Computed values

Calculations on Si4CGe3 (Cm) with DFT-HSE06 yield a volume of 18.2 A^3/atom.
With DFT-r2SCAN, we obtain for a (100)-oriented slab of barium gold arsenide BaAu4As2 (about 12 Å thick (on the ordered crystal's own axes), with Ag for the outermost Au) a DOS near EF (about ±0.2 eV) of 0.227 states/eV per atom.
With OFR2, we obtain for Sr4CdInAg8Ga6 (I-42m) (remark: doubtful: it includes the strain energy of another functional's geometry) a heat of formation of -0.30 eV/atom.
Calculations on the (001) face of lanthanum rhodium silicide LaRhSi (P2_13) (12.7 Å film) with DFT-r2SCAN yield an E_vac − EF of 3.23 eV.
With DFT-r2SCAN, we obtain for the Cd_Sn defect in intermetallic CaLaPt4Sn2 (P-6m2) (1 in 8) a ΔE_sub of 0.51 eV.
With DFT-PBEsol, we obtain for the P_S defect in ordered Rb1.5K0.5S (P-4m2) (1 in 8) a cell spin magnetic moment of 1 μB and a maximum site-projected spin moment of 0.709 μB.
Calculations on the Cl_O defect in hafnium zirconium oxide HfZr3O (R-3m) (1 in 7) with optPBE-vdW yield a DOS near EF (about ±0.4 eV) of 0.849 states/eV per atom.
Calculations on intermetallic LuAu4 (I4/m) with HISS yield a DOS near EF (about ±0.4 eV) of 0.209 states/eV per atom.